Calculated properties

| compound | space group | functional | result |
|---|---|---|---|
| Na3Ni3AsO8 | P-1 | r²SCAN+U | arsenic electric field gradient (Vzz) -6.50 ×10²¹ V/m²; EFG asymmetry parameter η at the As site 0.37; magnitude of e²qQ/h at the As site 48.9 MHz; maximum arsenic nuclear quadrupole resonance (NQR) frequency 25.0 MHz |
| RhGeF6 | P-1 | r2SCAN | F 2p electron count per atom (filled states) 5.6; occupied F 2p band center relative to the valence band maximum -5.17 eV |
| GaAlBi | P21/m | r2SCAN | atomic volume 23 A^3/atom |
| ordered Mg3In0.75Ga0.25 | P4/mmm | r2SCAN | reflectance (λ = 450 nm) 82 %; reflectance (λ = 550 nm) 80 %; reflectance (λ = 633 nm) 84 %; reflectance (λ = 650 nm) 84 % |
| Sc2NiRh | P4/mmm | r2SCAN | atomic volume 16 A^3/atom |
| Ca5NbN5 | Pbcm | HSE06 | computed band gap 2.5 eV |
| KVO2(IO3)2 | P21/c | r²SCAN shifted to the HSE06 gap | lowest photon energy with direct absorption coefficient α_dir ≥ 1 μm⁻¹ 4.30 eV; computed E_onset − Eg 0.10 eV; lowest photon energy with direct absorption coefficient α_dir ≥ 10 μm⁻¹ 4.78 eV; absorption coefficient at 589 nm from direct transitions 0.00 per μm; ideal solar cell efficiency for a 0.5 μm thick absorber with direct absorption only 0.0 % |
| K3CdIn3Br8 | R-3m | r²SCAN+rVV10 | in-plane (ab) electron effective mass 0.98 m₀; electron m* (∥ c) 1.1 m₀ |
| CaIrAl4 | Pmma | r2SCAN | incompressibility 88 GPa |
| Y4MgS2 | Cmcm | r²SCAN+rVV10 | incompressibility 66 GPa |
| Nd5Ga3 | I4/mcm | r2SCAN | density of states at the Fermi level 0.99 per eV per atom |
| CaCu2O4 | I41/a | r2SCAN | in-plane (ab) electron effective mass 2.1 m₀; electron m* (∥ c) 5.2 m₀ |
| SmRuGe | Pnma | r2SCAN | Sm 5d electron count per atom (filled states) 2.2; centroid of the occupied Sm 5d PDOS (EF = 0) -2.21 eV; Ru 4d electron count per atom (filled states) 7.4; centroid of the occupied Ru 4d PDOS (EF = 0) -2.00 eV; Ge 4s electron count per atom (filled states) 1.3; centroid of the occupied Ge 4s PDOS (EF = 0) -8.95 eV |
| C4H4N2OS | P21/c | r²SCAN+rVV10 | oxygen electric field gradient (Vzz) -12.4 ×10²¹ V/m²; EFG asymmetry parameter η at the O site 0.74; magnitude of e²qQ/h at the O site 7.69 MHz; maximum oxygen nuclear quadrupole resonance (NQR) frequency 2.13 MHz; sulfur electric field gradient (Vzz) 18.7 ×10²¹ V/m²; EFG asymmetry parameter η at the S site 0.89 |
| MgIrGa | I4mm | r2SCAN | Fermi-level DOS projected onto Ir 5d orbitals (per eV per Ir atom) 0.65; Fermi-level DOS projected onto Ga 4s orbitals (per eV per Ga atom) 0.061; Fermi-level DOS projected onto Ga 4p orbitals (per eV per Ga atom) 0.19 |
| RbBrF6 | R-3 | r2SCAN | in-plane (ab) electron effective mass 9.0 m₀; electron m* (∥ c) 6.1 m₀ |